Computed values

Compound, System, Functional, Remark, Result
"GaN(10-10) terminated by one OH per top Ga and one H per top N, after OH→Cl substitution of 2.0 per nm²", "reaction OH(surface) + HCl(g) → Cl(surface) + H2O(g), 0.99 nm² supercell", RPBE//r²SCAN+rVV10, not checked against measurements, "average reaction energy from zero to this coverage -0.44 eV; avg. reaction energy, initial coverage 1.0 nm⁻², final coverage as stated -0.43 eV"
initially clean Rh(111) after adsorption of 1.3 Cl atoms per nm², "reaction 1/2 Cl2(g) → Cl(surface), 0.75 nm² supercell", RPBE//r²SCAN+rVV10, r2SCAN+rVV10 missed its lab check; its electronic state is in doubt; r2SCAN+rVV10's magnetism here may be an artefact, average reaction energy from zero to this coverage -1.64 eV
"initially bare tetragonal SrTiO3(001), TiO2-ended, after replacing 9.9 O per nm² by S", "reaction O(surface) + H2S(g) → S(surface) + H2O(g), 1.21 nm² supercell", HSE06//r²SCAN+rVV10, "not checked against measurements; a rebuilt layer, which a real surface needn't reach", "average reaction energy from zero to this coverage 0.01 eV; avg. reaction energy, initial coverage 7.4 nm⁻², final coverage as stated -0.06 eV"
"Si(111):F with one F on every top-layer Si atom, plus 3.5 adsorbed F per nm²", "reaction 1/2 F2(g) → F(surface), 1.15 nm² supercell", r²SCAN+rVV10, "this method missed its lab check on metals; a rebuilt layer, which a real surface needn't reach", "average reaction energy from zero to this coverage -3.83 eV; avg. reaction energy, initial coverage 1.7 nm⁻², final coverage as stated -4.22 eV"
"diamond (100) surface, initially bare with (2×1) symmetric dimers, with 7.9 × 10¹⁴ Cl atoms/cm² adsorbed", "reaction 1/2 Cl2(g) → Cl(surface), 1.01 nm² supercell", HSE06//r²SCAN+rVV10, r2SCAN+rVV10 missed its lab check on metals; r2SCAN+rVV10's magnetism here may be an artefact, "average reaction energy from zero to this coverage -1.94 eV; avg. reaction energy, initial coverage 4.0 nm⁻², final coverage as stated -1.82 eV"
H-terminated 4H-SiC(000-1) (one H per top C) with 6.1 H per nm² replaced by I, "reaction H(surface) + HI(g) → I(surface) + H2(g), 0.98 nm² supercell", r²SCAN+rVV10, this method missed its lab check on metals; on the hexagonally stacked one of this polytype's two terraces, "average reaction energy from zero to this coverage 0.77 eV; avg. reaction energy, initial coverage 3.1 nm⁻², final coverage as stated 1.26 eV"
"Cl-covered Ge(100) at 7.8 Cl atoms/nm², starting from the clean p(2×2) buckled-dimer surface", "reaction 1/2 Cl2(g) → Cl(surface), 1.28 nm² supercell", r²SCAN+rVV10, "this method missed its lab check on metals; a rebuilt layer, which a real surface needn't reach", "average reaction energy from zero to this coverage -1.98 eV; avg. reaction energy, initial coverage 6.2 nm⁻², final coverage as stated -0.94 eV"
initially clean Ru(10-10) after adsorption of 1.1 Cl atoms per nm², "reaction HCl(g) → Cl(surface) + 1/2 H2(g), 0.92 nm² supercell", rev-vdW-DF2//r²SCAN+rVV10, r2SCAN+rVV10 missed its lab check; its electronic state is in doubt; r2SCAN+rVV10's magnetism here may be an artefact, average reaction energy from zero to this coverage -1.76 eV